When an arsenic atom occupying a cadmium lattice site in CdMg3Te4 (space group #215) (an ordered alloy) is calculated with r²SCAN+rVV10 with HSE06 band edges, the ZPL for capture of a valence-band hole (initial charge state 0) is 1.62 eV, the lattice relaxation energy for hole capture by the 0 charge state is 0.80 eV, the mean energy of the phonons coupled to hole capture by a centre of charge 0 is 17 meV, the Huang–Rhys factor (lower bound) for hole capture in the 0 charge state is 48.4, the classical barrier ΔEb for non-radiative hole capture in the 0 charge state is 0.21 eV and the PL band width W(300 K) for hole capture by the 0 state is 0.49 eV.

When interstitial tantalum in BiSbTe3 (space group #10) (an ordered alloy) is calculated with r²SCAN+rVV10 with HSE06 band edges (remark: an unsure finite-size correction; a lower state may be missing; a charge may not be stable; this method missed its lab check on levels), the ZPL for capture of a valence-band hole (initial charge state +2) is 0.36 eV, the lattice relaxation energy for hole capture by the +2 charge state is 0.10 eV and the PL band width W(300 K) for hole capture by the +2 state is 0.17 eV.

When a rhenium atom occupying an aluminum lattice site in AlGa3P4 (space group #215) (an ordered alloy) is calculated with DD-RSH-CAM, the zero-phonon energy for electron capture at a centre of charge +1 is 1.77 eV, the dFC (electron capture, initial charge state +1) is 0.11 eV, the emission peak energy for radiative electron capture in charge state +1 is 1.66 eV and the full width at half maximum of the emission band at 300 K for electron capture at charge +1 is 0.18 eV.

When Br on As's site in cubic BAs (space group F-43m) is calculated with DD-RSH-CAM, the ZPL for capture of a valence-band hole (initial charge state 0) is 1.11 eV, the lattice relaxation energy for hole capture by the 0 charge state is 0.12 eV, the mean energy of the phonons coupled to hole capture by a centre of charge 0 is 48 meV, the Huang–Rhys factor (lower bound) for hole capture in the 0 charge state is 2.6, the classical barrier ΔEb for non-radiative hole capture in the 0 charge state is 1.96 eV and the peak emission energy Eem for hole capture at charge 0 (if radiative) is 0.98 eV.